DFT results

| Formula | Symmetry | System | observed | Theory | Remark | Result |
|---|---|---|---|---|---|---|
| interstitial H near the interface of Hf₀.₅Zr₀.₅O₂/SiO₂ on Si(001) | - | d = 1.3 Å into a-SiO₂ from interface #1, Si(001) (upper face)/SiO₂, CN = 1 (to Si) for q = +1, CN = 1 (to Si) for q = -1 | - | HSE06 | one site in one model; its rebonding leaves an atom further out short of a bond; not converged with the cell's size; its depth differs with its charge; this method missed its lab check; includes rebonding | energy level above the valence band of silicon for a vertical change of charge state from 0 to -1 1.32 eV; E_relax after vertical transition (0 → -1) 0.74 eV; configuration-coordinate difference ΔQ between the 0 and -1 charge states 12.9 amu^½ Å |
| amorphous InGaZnO₄ with 6.9 OH/nm² | - | band of the scissor of SiH2 bonded to N and O (one mode per cell) at the reacting site before the step O-SiH2(NHtBu)* + H2O → O-SiH2(OH)* + tBuNH2 (earlier: SiH2(NHtBu)2 binds at O-H and loses NHtBu as tBuNH2), 1.2 nm² surface cell | - | rev-vdW-DF2 | such values missed their lab check in r2SCAN+rVV10; one small patch, and a learned potential made the glass | harmonic vibrational wavenumber ν̃ 920 cm^-1 |
| zinc-blende SiGe | F-43m | interstitial Co, an ordered alloy, charge +1, spin 1, about Td symmetry, nucleus: Co with 4 Si at 2.45 to 2.46 Å and 6 Ge at 2.80 to 2.81 Å, part of the defect and with the most spin | - | r²SCAN on HSE06 geometries | not checked against measurements | ⁵⁹Co NQCC 0.00 MHz |
| non-crystalline SiOCN with 11 atom % H (represented by Si₄₀O₄₀N₁₈C₁₀H₁₄) | - | reaction Si-C + HCl → Si-Cl + H-C of one molecule with one Si-C bond, scission of one typical 2.02 Å bond, first shell of attacked Si: 2 O + 2 C, of departing C: 4 Si, Si–C–Si angles involving this bond 100°, 110° and 122° | - | PBE0-D3(BJ) on r²SCAN+rVV10 geometries | the glass is a bond-switching model | calculated band gap at Γ of the host cell before the molecule is added 6.46 eV; calculated Γ-point band gap of the supercell in the pre-reaction complex 6.55 eV; calculated supercell band gap at Γ in the product state 6.17 eV |
| rutile germanium(IV) oxide | P4₂/mnm | Hg_Ge center, charge -1, spin 1/2, about D2h symmetry, nucleus: Ge with 6 O at 1.78 to 1.93 Å, 3.5 Å from the atom with the most spin, mean of 4 alike | - | r²SCAN on HSE06 geometries | - | ⁷³Ge quadrupolar coupling constant 42.3 MHz; N↑ − N↓ in the atom's Voronoi cell -0.001 electrons |
| H-covered 4H-SiC(11-20) | - | reaction SiH4(g) + H* → SiH3* + H2(g) (exchange with a surface group; the molecule's Si atom gives one of its own H atoms to the leaving group, and takes the surface's) at a surface Si atom, 1.07 nm² cell | - | r²SCAN+rVV10 | the saddle covers only part of the step | ZPE contribution to Ea (from the adsorbed state) -0.12 eV; ZPE contribution to the barrier height measured from the separated reactants -0.09 eV |
| titanium disilicide (TiSi₂) | Cmcm | suspended (110)-oriented film, 1.82 nm in thickness,, 32 atomic planes thick, silicon outermost on each side, initially 0.40 Å from the silicon plane beneath, conduction along [11̄0] at 300 K | - | r2SCAN | not checked against measurements | ballistic conductance per unit width 4.67 G₀/nm; Sharvin conductance per unit area 0.199 ×10¹⁵ S/m²; (G_bal/A)/(G_bal/A)_bulk 0.836; (σ/τ)/(σ/τ)_bulk at equal constant τ 0.572 |
| amorphous In-Ga-Zn oxide (In:Ga:Zn = 1:3:6) | - | Zn atom (neighbours O at 1.90, 1.93 and 2.08 Å; H at 1.68 Å; nearest metal Ga at 3.05 Å; 1.68 Å from the defect) at an O vacancy with one H 4.0 Å away (charge -1; as H on metal; the missing O was bonded to 2 Ga and 2 Zn; the metals nearest to the vacant site are Ga at 1.3 Å, Zn at 1.8 Å, Zn at 2.0 Å, Zn at 3.1 Å and Ga at 3.6 Å) | - | LAK on r²SCAN geometries | such values missed their lab check; a learned potential made the glass; metals trap two of the electrons, and in HSE06 such forms are almost never as stable as charge +1; includes a lasting rearrangement of the glass | ⁶⁷Zn quadrupole coupling constant (C_Q) -17.4 MHz; asymmetry parameter of the nuclear quadrupole interaction 0.48 |
| single tin atom on the (100) face of platinum | - | - | - | RPBE | the same calculation in r2SCAN+rVV10 missed its lab check on barriers | hopping diffusion barrier E_hop along the lowest-barrier direction 0.721 eV; exchange diffusion barrier with a surface atom 0.616 eV |
| a-InGaZnO (In:Ga:Zn = 2:1:2) | - | Zn atom (bonded to 5 O; 3.39 Å from the defect) at an O vacancy holding one H (charge -1; as H on metal; the missing O was bonded to 1 In, 1 Ga and 1 Zn; nearest metals Ga at 1.5 Å, Zn at 1.9 Å, In at 2.0 Å, Zn at 3.4 Å and Zn at 3.7 Å) | - | HSE06 on r²SCAN geometries | such values missed their lab check; a learned potential made the glass; it may ionize in a larger cell; metals trap two of the electrons, and in HSE06 such forms are almost never as stable as charge +1; the sign means little, as η is near 1 | ⁶⁷Zn quadrupole coupling constant (C_Q) -16.1 MHz |
| a-Zr₂Al₂O₇ | - | reaction Zr-O + HBr → Zr-Br + H-O of one molecule with one Zr-O bond, one typical reaction site, bond length 2.11 Å, first shell of the attacked Zr: 7 O, of the leaving O: 1 Al and 2 Zr at 107° and 115° to the bond | - | PBE0-D3(BJ) on r²SCAN+rVV10 geometries | a learned potential made the glass | calculated band gap at Γ of the host cell before the molecule is added 6.20 eV |
| cubic cadmium(II) telluride | - | I_Te center | CdTe (F-43m): defect level below the conduction band = 14.8 meV, or 0.0148 eV (for I, donor, Te site, Hall effect), defect level below the conduction band = 14 meV (for I, donor, Te site, photoluminescence) | DD-RSH-CAM + a hydrogenic model with r²SCAN's band mass | spin-orbit coupling matters here, and is left out; this method missed its lab check | trap level Et − Ev (+/0) 1.95 eV; donor ionization energy (+/0) 0.01 eV |
| ordered In₀.₂₅Al₀.₇₅P | P4̄3m | Zr_In center, chemically ordered alloy | - | HSE06 | a further charge may be stable; this method missed its lab check | highest stable defect charge state 1 e; minimum stable charge state 0.00 e |
| GaN(0001) with 0.75 ML OH and 0.25 ML H₂O together capping every top Ga atom | - | In atom (in C2H6In; bonded to 2 C, and to 2 O of the surface) of the adsorbed product of the step O-H* + InMe3 → O-InMe2* + CH4, adsorbate coverage of 0.95 per nm² | - | r²SCAN on r²SCAN+rVV10 geometries | the slab has an unscreened polarization field; the surface is metastable, as it has a lower form; the product may have lower forms | Bader charge on In in the ground state 1.49 e; final-state Bader charge of In, including the core-hole charge 1.88 e; change in adsorbate Bader electron population from the ground state to the core-hole state (overestimates electron transfer) 0.22 |
| indium gallium oxide (amorphous, 1 In per 2 Ga) | - | Ga atom (bonded to 5 O; 3.67 Å from the defect) at an O vacancy holding one H (charge -1; as H on metal; the missing O was bonded to 1 In and 2 Ga; nearest metals Ga at 1.7 Å, Ga at 1.9 Å, In at 2.2 Å, In at 3.2 Å and Ga at 3.5 Å) | - | r2SCAN | not checked against measurements; a learned potential made the glass; the structure isn't a minimum in HSE06; metals trap two of the electrons, and in HSE06 such forms are almost never as stable as charge +1; without the cell's charged background, about 0.2 eV higher per unit of positive charge; with the core hole its sign may differ | Ga 1s BE shift (initial state only) vs. mean Ga BE of the defect-free film -0.49 eV; defect-induced initial-state shift in the Ga 1s binding energy of the same atom -0.09 eV |
| nonpolar orthorhombic Pbcn HfO₂ co-doped with 3.12% Al on the cation sublattice and 1.56% H on the anion sublattice | - | fully relaxed Hf₃₁AlO₆₃H supercell, one special quasi-random structure | - | r²SCAN+rVV10 | not checked against measurements | shortest cell edge in the pseudocubic setting 4.897 Å; intermediate pseudo-cubic cell parameter 5.186 Å; pseudocubic long-axis length 5.695 Å |
| amorphous In-Ga oxide (In:Ga = 2:1) | - | In atom (bonded to 5 O; to 6 O without the defect; 3.01 Å from the defect) at interstitial H (charge +1; as a hydroxyl; nearest metals In at 2.3 Å, Ga at 2.4 Å, Ga at 2.7 Å, In at 3.0 Å and In at 3.2 Å) | - | LAK on r²SCAN geometries | such values missed their lab check, which had only other elements; a learned potential made the glass | C_Q(¹¹⁵In) -199 MHz |
| amorphous In₂O₃ | - | O atom (bonded to 4 In; 3.88 Å from the defect) at interstitial H (charge -1; as a hydroxyl; nearest metals In at 2.6 Å, In at 2.7 Å, In at 2.7 Å, In at 2.9 Å and In at 3.5 Å) | - | r2SCAN | such values missed their lab check; a learned potential made the glass; it may ionize in a larger cell; metals trap two of the electrons, and in HSE06 such forms are almost never as stable as charge +1; includes a lasting rearrangement of the glass | NQCC C_Q for ¹⁷O -1.62 MHz; asymmetry parameter of the nuclear quadrupole interaction 0.70 |
| OH⁻-mediated aqueous cleavage, with N(CH₃)₄⁺, of the Si-Si bond of Si(OH)F-Si on a cage edge, in a ten-atom silicon cluster model capped with H mimicking a (100) face | - | associative reaction path, 1 M etchant as a preformed complex, 3 added explicit waters | - | PBE0-D3(BJ)/SMD//B3LYP-D4 | this method missed its lab check | Gibbs free energy of the reactant complex relative to the separated reactants at 25 °C -36.5 kJ mol⁻¹; free energy of TS1 with respect to the isolated reactants at 25 °C (Si–O formation with 2 H transfers) 24.8 kJ mol⁻¹; Gibbs free energy at 25 °C of adduct intermediate Int1 referenced to the infinitely separated reactants -19.9 kJ mol⁻¹; Gibbs free energy ΔG at 25 °C of the second transition state, in which the Si–Si bond breaks, referenced to infinitely separated reactants -24.5 kJ mol⁻¹; Gibbs free energy of the second intermediate (bond cleaved, new group on the central atom) relative to the separated reactants at 25 °C -47.1 kJ mol⁻¹; Gibbs free energy change at 25 °C from the isolated reactants to the third transition state (transfer of hydrogen) -35.4 kJ mol⁻¹ |
| the gas-phase protolysis MoH3Cl + H2 → MoH4 + HCl | - | - | - | transition-state theory with Eckart tunneling on r²SCAN-D4//ωB97X-D3(BJ) | the same calculation in ωB97M-V missed its lab check on rates | log₁₀ of the second-order rate constant (cm³ molecule⁻¹ s⁻¹) in the infinite-pressure limit at 100 °C -30.8; log₁₀ of the second-order rate constant (cm³ molecule⁻¹ s⁻¹) in the infinite-pressure limit at 200 °C -26.4; log₁₀ of the second-order rate constant (cm³ molecule⁻¹ s⁻¹) in the infinite-pressure limit at 300 °C -23.5; log₁₀ of the second-order rate constant (cm³ molecule⁻¹ s⁻¹) in the infinite-pressure limit at 400 °C -21.5 |
| an O vacancy near the interface of HfO2 on GaN(0001) | - | 2.5 Å into the amorphous HfO2 from interface 1, the Ga face, (0001), of GaN against HfO2, total charge +1, reaction: H in the O vacancy → the vacancy + H on a nearby anion | - | HISS | one path at one site in one model; not checked against measurements | forward energy barrier 2.67 eV; activation energy of the reverse reaction 0.10 eV; ΔE = E_final − E_initial 2.57 eV |
| reaction of the OH⁻ anion with SiF₃–OSiH₃ (model compound for SiO₂) that cleaves the Si–O linkage in water | - | 4 added explicit waters, c(etchant) = 1 mol/L, along the associative path | - | ωB97M-V/SMD//B3LYP-D4 | this method missed its lab check | free energy of TS5 (Si-O bond breaking) at 25 °C with respect to the separated reactants -32.6 kJ mol⁻¹; Gibbs free energy of the product complex relative to the separated reactants at 25 °C -70.6 kJ mol⁻¹ |
| beta-gallium sesquioxide | - | Li_Ga–N_O center, charge 0, spin 1/2, on the O site with 3 Ga at a mean 1.91 Å and the Ga site with 6 O at a mean 2.00 Å, about C1 symmetry, nucleus: O with 3 Ga at 1.83 to 1.94 Å, 2.83 Å from the atom with the most spin | - | HSE06 | - | smallest-magnitude principal value of the ¹⁷O hyperfine tensor -3.41 MHz; oxygen-17 hyperfine interaction tensor eigenvalue with the middle absolute value -3.47 MHz; ¹⁷O principal hyperfine coupling constant (largest in magnitude) -13.2 MHz; core spin-polarisation contribution to A_iso(¹⁷O) 2.35 MHz |
| a-InGaZnO (In:Ga:Zn = 2:1:3) | - | In atom (bonded to 5 O at 2.10 to 2.28 Å), quenched structure 4, no defects | - | HSE06 on r²SCAN geometries | such values missed their lab check, which had only other elements; a learned potential made the glass | C_Q(¹¹⁵In) 269 MHz |
| SiO2 on the polar faces of 4H-SiC | - | Si atom (bonded to 3 C at 1.84 to 1.85 Å and 1 F at 1.84 Å; bonded to the added F; 0.9 Å into the 4H-SiC from the interface at the Si face (0001) of 4H-SiC) at an O vacancy with added F (charge +1; 0.9 Å into the amorphous SiO2 from the interface at the Si face (0001) of 4H-SiC) in a stack | - | r²SCAN ΔSCF on HSE06 geometries | atoms' shifts narrowly missed their lab check; one small model of the interface; the frozen core made Si's shifts 12% too large in test molecules | Si 2p BE shift vs. the same atom without the defect 1.26 eV |
| extra carbon atom in an interstitial position near the (001) Si/SiO₂ boundary (atomistic model 2) | - | 1.3 Å on the Si side of interface 1, coordinated by 3 Si at charge +1 and by 3 Si at charge -2 | - | r2SCAN | one site in one model; one charge is only metastable; the same calculation in HSE06 missed its lab check | Fermi energy relative to the Si VBM at which charge states 0 and -1 are equally stable 1.06 eV |
| Sb-doped cubic SrTiO₃ (Pm-3m) with 12.5% of the Ti sites substituted (2.1×10²¹ cm⁻³) | - | neutral dopants arranged periodically, fixed undoped r2SCAN cell, without spin-orbit interaction | - | LAK on r²SCAN geometries | not checked against measurements; forms that distort the whole host were lower | doping-induced shift of the lowest sublevel of the split valence band edge -0.373 eV; lowest-sublevel spectral weight of the split valence band edge Ev 32 %; shift of the second-lowest VBM sublevel (doped − undoped) -0.125 eV; spectral weight carried by the second-lowest component of the split valence band maximum 67 % |
| low-cristobalite SiO₂(101) carrying 4.9 single (Q³) SiOH groups per 100 Å² | - | reaction O-AlMe2* + glycol → O-AlMe(OCH2CH2OH)* + CH4 (co-reactant's ligand exchange; following O-H* + AlMe3 → O-AlMe2* + CH4; the grafted Al is bonded to one O and one OH of the surface), cell area 1.63 nm² | - | HSE06-D3(BJ)//r²SCAN+rVV10 | - | calculated gap between the highest occupied and lowest unoccupied levels of the unreacted thin slab (surface states included) 5.93 eV; E_HOMO (slab, vs. vacuum, before reaction) -7.30 eV; lowest unoccupied orbital energy of the unreacted slab on the vacuum scale -1.37 eV; calculated band gap of the thin slab at the transition state (surface states included) 6.68 eV; calculated post-reaction bandgap of the thin slab with surface states included and any volatile product desorbed 6.61 eV; energy of the slab's highest occupied state with respect to vacuum after reaction and desorption of any gaseous byproduct -7.66 eV |
| monoclinic hafnium(IV) oxide | - | In_Hf–Sc_Hf center, charge -1, spin 1/2, about C1 symmetry, nucleus: Hf with 7 O at 2.02 to 2.28 Å, 4.63 Å from the atom with the most spin | - | HSE06 | a lower, rearranged state exists; the isotropic part lacks core polarization | smallest-magnitude principal value of the ¹⁷⁷Hf hyperfine tensor 6.70 MHz; ¹⁷⁷Hf principal hyperfine coupling constant (middle by magnitude) 6.79 MHz; ¹⁷⁷Hf A-tensor eigenvalue of largest magnitude 9.36 MHz |
| free-standing β-Ga₂O₃ (100) slab (C2/m phase) with 6 cation layers | - | indexed on a 12.2 × 3.0 × 5.8 Å cell, 2×1 cell, bare, doped with 1 Mg for Ga and 1 interstitial H per 35 Å² cell, dopants in the middle layers | - | one-shot HSE06 on r²SCAN+rVV10 orbitals and geometries | not checked against measurements; the k-mesh can miss a band edge | ionization energy (IE) on the side with the higher vacuum energy 8.14 eV; IE (lower-E_vac face) 7.96 eV; EEA on the high-vacuum-level side of the film 4.23 eV; lower-vacuum-level-side electron affinity 4.05 eV; calculated E_gap (counting any surface states) 3.91 eV |
| decomposition of surface-bound CH₃CH₂I to surface-bound C₂H₅ and I on Mo(110) with 1.8 coadsorbed CH₂CHCHCH₂ per nm² | - | supercell area of 1.12 nm² | - | rev-vdW-DF2 | not checked against measurements; the layer has a lower arrangement that the search missed | energy change of the surface reaction, each species adsorbed on its own -2.10 eV |
| a-InGaZnO (In:Ga:Zn = 4:1:1) | - | O atom (of a hydroxyl; neighbours In at 2.09 Å (which has 5 O), In at 2.28 Å (6 O), In at 2.41 Å (6 O); H at 0.972 Å; 0.97 Å from the defect) at interstitial H (charge +1; as a hydroxyl; nearest metals In at 2.5 Å, In at 2.5 Å, In at 2.8 Å, In at 3.0 Å and In at 3.3 Å) | - | r²SCAN with a full core hole | such values missed their lab check; a learned potential made the glass | ΔE_onset (O K-edge XAS, relative to the same atom without the defect) 2.22 eV; O K-edge XAS spectral centroid relative to that of the same atom in the absence of the defect 0.81 eV |